First-principles data

We ran DFT-PBE on N_Sc (q = 0) (site 1 of 2) in Sc₂InAl₂N₅ [R3m] (40-atom cell) and found that its mean radial displacement of the defect's first coordination shell (positive outward) is -0.203 Å and its maximum host-atom displacement is 0.535 Å. We ran SevenNet-0 (machine-learned potential) on S substituting for Se (site 3 of 3) in Cd2SeTe [P3m1] (1 in 9) and found that its ΔE_sub is 0.06 eV.